{"compound": "GaAlAs2", "space_group": "P3m1", "method": "PBEsol", "V/N [Å3/atom]": 22.7}
{"compound": "hexagonal In2Ba", "space_group": "#191", "method": "PBEsol", "single-crystal elastic constant C13 [GPa]": 25.71, "single-crystal elastic constant C33 [GPa]": 22.88, "single-crystal elastic constant C44 [GPa]": 28.41, "Poisson's ratio from the Hill-averaged bulk and shear moduli": 0.233, "longitudinal sound velocity vl (polycrystalline) [km/s]": 2.935, "speed of sound (shear waves, polycrystal) [km/s]": 1.732}
{"compound": "orthorhombic Sn2Hf", "space_group": "#63", "system": "under +4.5% shear between [001] and [010]", "method": "MS2", "reflectance at 589 nm [%]": 58.46, "real part of the complex refractive index at 589 nm": 4.039, "optical constant k at λ = 589 nm": 3.674, "real part of the complex refractive index at 193 nm": 0.959, "optical constant k at λ = 193 nm": 2.828}
{"compound": "rhombohedral In2Zr2C", "space_group": "#166", "method": "HSEsol", "theoretical Eg [eV]": 0.00}
{"compound": "tetragonal RbBrF", "space_group": "#139", "method": "r2SCAN", "direction-averaged hole mass mh (harmonic mean) [mₑ]": 2.158}
{"compound": "SrAg4Zn", "space_group": "P-6m2", "system": "+2% biaxial strain in the (0001) plane", "method": "PBEsol", "elastic strain energy [meV/atom]": 5.493, "average in-plane stress (tensile positive) [GPa]": 2.053}
{"compound": "tetragonal GaBSb2", "space_group": "#115", "method": "r2SCAN", "V/N [Å3/atom]": 23.2}
{"compound": "YLuO3", "space_group": "R-3c", "method": "SCAN", "V/N [Å3/atom]": 13.9}